Computed values

Within rev-vdW-DF2, substitutional Pb on the Al site in cubic Laves phase lanthanum dialuminide (1 of 32 replaced) (remark: doubtful: it includes the strain energy of another functional's geometry) is found to have a substitution energy of 0.55 eV.

Within GGA-PBEsol, the (100) surface of MgCa4 (I4/m) (9.6 Å thick film) is found to have a density of states within about 0.2 eV of the Fermi level of 1.204 states/eV per atom.

GaSr3O (Pm-3m) was studied in r²SCAN+D4, where its density of states within about 0.4 eV of the Fermi level equals 0.665 states/eV per atom.

Within GGA-PBEsol, VMoTa4C6 (C2/m) is found to have a volume of 10.5 Å³ per atom.

AgTi2 (I4/mmm) was studied in HSEsol, where its density of states within about 0.4 eV of the Fermi level equals 0.415 states/eV per atom.

NbWPtAl3 (R3m) was studied in r²SCAN, where its bulk modulus equals 197 GPa.

A neutral S-site vacancy (site 1 of 3) in ordered PbS0.625Se0.375 (P-1) (32-site supercell, all Δμ = 0 relative to the elemental phases) was studied in HSE06 (remark: doubtful: it includes the strain energy of another functional's geometry), where its formation energy equals 2.39 eV.

Within HSE06, Sr5O4 (I4/m) is found to have a theoretical smallest direct gap of 1.460 eV and a hole mass (harmonic mean over directions) of 0.595 m_e.

Ca2MgAsBi (Cmc2_1) was studied in PET-OMAD-S+D3(BJ) (machine-learned potential), where its formation energy equals -0.94 eV per atom.

Within HSEsol, substitutional Al on the Ge site in Ti2GeO6 (C2/c) (1 of 4 replaced) is found to have a theoretical widest gap near the Fermi level of 3.700 eV, a theoretical gap between filled and empty levels of 1.780 eV, a net spin moment of the cell of 1 μB and a largest spin moment on one atom of 0.426 μB.

Zn2Ir2B (P4/mbm) was studied in MS-PBEl (remark: doubtful: it includes the strain energy of another functional's geometry), where its formation energy equals -0.19 eV per atom.

A thin (001)-oriented layer of Ta3Hf2 (film thickness ~9 Å, {433}-oriented with respect to the parent cubic axes, Zr in place of the outermost Hf) was studied in GGA-PBEsol, where its density of states within about 0.2 eV of the Fermi level equals 1.195 states/eV per atom.

Within r²SCAN+rVV10, O substituting for N (site 2 of 5) in YSc7N8 (P4/mmm) (6.25% O) is found to have a theoretical gap between filled and empty levels of 0.000 eV.

Within r²SCAN, substitutional Hf on the In site in NaCl-type indium monophosphide (Hf doping level: 12.5%) is found to have a density of states within about 0.4 eV of the Fermi level of 0.329 states/eV per atom.

The (100) surface of Cr2Sr3O8 (C2) (4.3 Å thick film) was studied in LDA (remark: doubtful: it includes the strain energy of another functional's geometry), where its surface energy equals 1.11 J/m².

Within r²SCAN, a neutral Fe-site vacancy (12-fold site) in Fe6ZrP4 (P-6m2) (33-site supercell, all Δμ = 0 relative to the elemental phases) is found to have a formation energy of 0.81 eV.